First-principles data

At the r2SCAN + T-matrix and Boltzmann transport level, the point defect Ti_i in wurtzite AlN (P6_3mc) (charge +2, 2 unpaired electrons, no free-carrier scattering, 1e20 defects/cm³) (remark: this method missed its lab check on dopants that give free carriers; the defect's scattering is probably a little low; leaves out scattering by the defect's spin or reorientation) shows a mean phonon-defect scattering rate τ⁻¹ at 2 THz from the force-constant perturbation VK alone of 0.38 ns⁻¹, a mean phonon-defect scattering rate τ⁻¹ at 3 THz from the force-constant perturbation VK alone of 2.7 ns⁻¹, a mean phonon-defect scattering rate τ⁻¹ at 4 THz from the force-constant perturbation VK alone of 17 ns⁻¹, a mean phonon-defect scattering rate τ⁻¹ at 6 THz from the force-constant perturbation VK alone of 89 ns⁻¹, a mean phonon-defect scattering rate τ⁻¹ at 8 THz from the force-constant perturbation VK alone of 150 ns⁻¹ and a mean phonon-defect scattering rate τ⁻¹ at 12 THz from the force-constant perturbation VK alone of 220 ns⁻¹. At the r²SCAN level, the point defect Bi_N in TaN (P-6m2) (remark: not checked against measurements) shows an E_sol(Bi) vs. bulk Bi and N2 of 14.16 eV. According to LAK on r2SCAN geometries, heavily lithium-doped ZnTe (F-43m, 1.1×10²¹ dopant atoms/cm³ on 6.25% of the zinc sites) (periodic array of neutral dopants, at the undoped r2SCAN+rVV10 lattice, no spin-orbit coupling) (remark: not checked against measurements) has a distance of the Fermi level below the top of the valence band when as many holes are added to the undoped host's rigid bands of 0.252 eV and a D(EF) for rigid bands of the pure host at matched hole density of 7e+21 per eV per cm³. At the r²SCAN level, an O atom (bonded to 3 Ga; 3.17 Å from the defect) at interstitial H (charge -1; as H on metal; nearest metals Ga at 1.7 Å, Zn at 1.7 Å, Ga at 3.0 Å, Ga at 3.1 Å and Ga at 3.2 Å) in amorphous gallium zinc oxide with an atomic Ga:Zn ratio of 5:1 (remark: such values missed their lab check; a learned potential made the glass; usually not the lowest form at this charge; includes a lasting rearrangement of the glass) shows a NQCC C_Q for ¹⁷O of 4.93 MHz and an asymmetry parameter η of the electric field gradient tensor of 0.44. According to r2SCAN+rVV10, the band of the C-C stretch of CH2 bonded to two C (mixed with the bend of CH bonded to two C and Ru; one mode per cell) at the reacting site after the step Ru(chd)(CO)3 → Ru(chd)(CO)2* + CO (chd = 1,3-cyclohexadiene) on hydroxylated α-Al2O3(0001) (15.3 bridging OH/nm²) (1.4 nm² cell) (remark: such values missed their lab check in r2SCAN+rVV10; the product may have lower forms) has a harmonic vibrational frequency of 890 cm^-1. At the r2SCAN+rVV10 level, the band of the rock of CH2 bonded to C and Ir (mixed with the skeletal bend at C bonded to three C and Pt; one mode per cell) at the reacting site after the step Pt(MeCp)Me3 → C9H15Pt* + H* (Pt(MeCp)Me3 dissociates at a C-H bond of the ring's methyl) on Ir(111), with a quarter layer of O in fcc hollows (2×2) (1.0 nm² cell) (remark: the product may have lower forms; less sure, as it couples to atoms that were held) shows a weight of the assigned motion in the band of 35 %. According to LC-ωPBE-D3(BJ)/SMD//B3LYP-D4 with no outer waters and a literature proton hydration energy, the aqueous half-reaction [VOF(H2O)4]⁺ + e⁻ ⇌ [VF(OH)2(H2O)3] (remark: the same calculation in ωB97M-V/SMD missed its lab check; the method's mean absolute error on like measurements is 0.44 V) has a standard reduction potential E° versus the standard hydrogen electrode of 0.17 V. According to B3LYP-D4/C-PCM, transition state 1 of the SiH2(OH)-GeH3 + NH2O⁻ reaction in water (Si–Ge scission, cluster model of SiGe) (3 further explicit waters, etchant at 1 mol/L, associative path; at this point: Si-O forms and H transfer) has a distance between the central Si and the leaving Ge of 2.388 Å, a magnitude of the unstable-mode frequency of 100 cm^-1, a forming Si–O bond distance of 2.417 Å and a ∠(incoming group···central atom–leaving group) of 79 deg. At the optB88-vdW on rev-vdW-DF2 geometries level, an ordered monolayer of the phosphonic acid C18H39O3P (R-PO(OH)2 → RPO3* + H2, R = octadecyl) on Ta(110) (clean surface) (remark: this kind of calculation missed its lab check) shows a grafting density σ with minimum energy per molecule (σ = 3.72, 4.35 or 5.21) of 3.72 molecules/nm². According to r²SCAN, an added Ti atom in organosilicate glass (SiCOH), methyl-to-silicon ratio 2:3 (charge +1, Fermi level at mid-gap, mean over cells' lowest sites) (remark: not checked against measurements; the glass is a bond-switching model) has an E_sol vs. bulk Ti of 1.37 eV and a dissolution energy with respect to a free Ti atom of -3.27 eV. At the r²SCAN level, Ag migration by the vacancy mechanism in ScAl (Pm-3m) (on Sc's site, paired with a vacancy of Sc) (remark: not checked against measurements) shows a solute–vacancy binding energy (positive = attractive) of 0.10 eV. At the r²SCAN level, an O atom (bonded to 2 Ga and 1 Zn; 3.59 Å from the defect) at interstitial H (charge -1; as a hydroxyl; nearest metals Ga at 2.3 Å, Zn at 2.6 Å, Ga at 2.6 Å, In at 2.8 Å and Zn at 2.9 Å) in amorphous In-Ga-Zn-O (In:Ga:Zn = 1:4:1) (remark: not checked against measurements; a learned potential made the glass; metals trap two of the electrons, and in HSE06 such forms are almost never as stable as charge +1; includes a lasting rearrangement of the glass; without the cell's charged background, about 0.2 eV higher per unit of positive charge; with the core hole its sign may differ) shows an initial-state oxygen 1s core-electron binding energy minus its mean value in the film without defects of -0.06 eV and an O 1s binding energy shift without final-state effects, relative to the same atom in the absence of the defect of -0.03 eV. According to HSE06, O_i at the SiO2/Al0.25Ga0.75N interface for both polarities of Al0.25Ga0.75N (2.4 Å into the Al0.25Ga0.75N from interface 2, the N face, (000-1), of Al0.25Ga0.75N against SiO2, bonded to 2 Al + 2 Ga at charge +2, bonded to 2 Al + 1 Ga at charge -2) (remark: one site in one model) has a net spin moment of the cell at charge 0 of 0.00 Bohr magnetons, a shortest bond length of the O atom, to N, charge state 0 of 1.452 Å and a q_IAO(O), charge state 0 of -0.54 e. According to r²SCAN, RuSi (Pm-3m) (in compression along [100], other stresses relaxed) has a (V − V0)/V0 at 0.8% strain in compression of -0.5 %, a (V − V0)/V0 at 2% strain in compression of -1.2 %, a (V − V0)/V0 at 4% strain in compression of -2.3 %, a (V − V0)/V0 at 6% strain in compression of -3.4 %, a (V − V0)/V0 at 8% strain in compression of -4.5 % and a (V − V0)/V0 at 10% strain in compression of -5.4 %. According to PBEsol ΔSCF on r2SCAN+rVV10 geometries, a surface Hf atom (bonded to 4 O and 2 F, and to N of the adsorbate; 1.1 Å below the adsorbate-free surface's top heavy atom) beside intact adsorbed NF3 on fluorinated (001)-oriented m-HfO2 slab with 7.6 bridge-bonded F atoms per nm² (coverage 0.95 per nm²) (remark: its lab check passed, but had no case like this; one of several forms of this termination; the surface is metastable, as it has a lower form; at best metastable, as a reacted form is lower; less sure for a transition metal in a compound) has a binding energy offset of the hafnium 4f7/2 photoemission peak from the substrate's own peak of 0.15 eV. At the LAK on r2SCAN geometries level, an O atom (neighbours Ga at 1.84 Å (which has 3 O), Ga at 1.88 Å (4 O), Zn at 2.01 Å (3 O); 2.56 Å from the defect) at an O vacancy holding one H (charge 0; as H on metal; the missing O was bonded to 2 Ga and 2 Zn; nearest metals Zn at 1.8 Å, Ga at 2.1 Å, Zn at 2.6 Å, Ga at 2.8 Å and Zn at 3.1 Å) in amorphous gallium zinc oxide with an atomic Ga:Zn ratio of 1:1 (remark: a learned potential made the glass; it may ionize in a larger cell; this form is never the stable one in HSE06) shows an integrated s spin density within the atom's PAW sphere of 0.008 electrons and a p component of the local spin magnetization in the PAW sphere of 0.047 electrons. At the r2SCAN+rVV10 level, the band of the bend of CH bonded to two C and Ru (mixed with the C-C stretch of CH bonded to two C and Ru; the highest in wavenumber of 6 such; 2 modes per cell) at the reacting site after the step O-H* + RuCpEt(CO)2 → O-Ru(C5H5)(CO)2* + C2H6 on alpha-cristobalite SiO2 (101) surface carrying 4.9 × 10¹⁴ single silanols/cm² (1.6 nm² cell) (remark: not checked against measurements; the product may have lower forms) shows an IIR per cell (E ⊥ surface) of 6.3 km/mol. At the r²SCAN level, Re segregant at the Ta-terminated Cu(111)/WC-type TaN(0001) coincidence interface (most stable site, one solute atom per 0.66 nm², matched at 4:3 surface cells, rotated by 30°, TaN strained by -0.6% and -0.6%) (remark: an idealized interface, with no sites tried inside the TaN) shows a r_min(Re–Cu) measured from the solute of 2.44 Å, a r_min(Re–Ta) measured from the solute of 2.51 Å, a Bader charge on the Re solute atom of -0.50 e and a Voronoi volume of the Re solute of 13.2 Å^3. At the TASK on r2SCAN geometries level, fluorine-doped cubic SrTiO3 (space group Pm-3m), 2.08% O-site substitution, 1.0×10²¹ cm⁻³ (periodic array of neutral dopants, at the undoped r2SCAN lattice, no spin-orbit coupling) (remark: the same calculation in HSE06 missed its lab check; forms that distort the whole host were lower) shows a calculated shift in bandgap energy from the undoped to the doped crystal (host-like band edges) of 0.151 eV. According to dielectric-dependent r2SCAN hybrid on r2SCAN geometries, boron on the gallium sublattice at a threading screw dislocation with b = [0001] in GaN (P6_3mc) (Burgers vector [0001], line along [0001], lowest core structure found, one defect per 10.4 Å of line) (remark: the same calculation in r2SCAN missed its lab check in Si; the core shifts or is rebuilt, so it depends on the defects' spacing) has a dislocation binding energy with the Fermi level at the middle of the band gap, positive if attractive, defect charge 0 in the bulk and +2 at the dislocation core of 2.66 eV. According to r2SCAN+rVV10 with HSE06 band edges, the point defect Pd_Pb in galena (PbS) (Fm-3m) (in the growth that favours it most, with chemical potentials relative to the elements of -0.25 eV for Pd and -0.64 eV for Pb) (remark: not checked against measurements) has a formation energy at the VBM for charge state +2 of 2.50 eV, a formation energy at the VBM for charge state 0 of 1.51 eV, a formation energy at the VBM for charge state -1 of 1.98 eV, a formation energy at the VBM for charge state -2 of 2.11 eV and a formation energy for EF in the middle of the band gap of 1.30 eV. At the r2SCAN+rVV10 on rev-vdW-DF2 geometries level, an ordered monolayer of the carboxylic acid C12H24O2 (R-COOH → RCOO* + ½ H2, R = undecyl) on bare (110) surface of RuAl (remark: this kind of calculation missed its lab check; r2SCAN+rVV10's magnetism here may be an artefact) shows a grafting density σ with minimum energy per molecule (σ = 3.19, 3.99 or 5.32) of 5.32 molecules/nm². At the HSE06 on r2SCAN geometries level, a Ga atom (bonded to 4 O at 1.85 to 1.86 Å) in amorphous In-Ga-Zn-O (In:Ga:Zn = 3:1:1) (defect-free, quenched sample 7) (remark: such values missed their lab check; a learned potential made the glass) shows a ⁷¹Ga NMR quadrupolar coupling parameter C_Q of -14.3 MHz. According to r2SCAN+rVV10, one H2O molecule in amorphous CaMgSi2O6 (at one cell's lowest site, centred 2.16 Å from the nearest atom of the undisturbed glass, closest contact H to O 1.51 Å, at rest) (remark: a learned potential made the glass; bonds of the glass change; for the intact gas, which may also react with the glass) has a 7th highest harmonic normal-mode frequency of the gas species with the glass network fixed of 410 cm^-1, a 8th highest harmonic normal-mode frequency of the gas species with the glass network fixed of 360 cm^-1 and a 9th highest harmonic normal-mode frequency of the gas species with the glass network fixed of 210 cm^-1.